DFT results

According to DFT (r2SCAN), a (101̄)-oriented surface of Be1 Ca7 F48 Mg16 (space group Pm, no. 6) has a specific surface energy of 0.65 J m-2.
At the DFT (r2SCAN) level, Cd2 O12 Pd1 Pt1 Sm4 (space group R3, no. 146) shows a cell volume per atom of 13.5 Å³/atom.
According to hybrid DFT (HSE06), Mg4 O10 Ti3 (space group I4₁/a, no. 88) has a calculated minimum direct band gap of 4.85 eV, a calculated density of 3.55 g/cm³ and an energy relative to competing phases of 49 meV per atom.
According to DFT (r2SCAN), Ca3 Cd1 Mg1 O5 (space group P3m1, no. 156) has a calculated density of 4.13 g/cm³, an energy relative to competing phases of 139 meV per atom and a cohesive energy per atom of 4.97 eV atom⁻¹.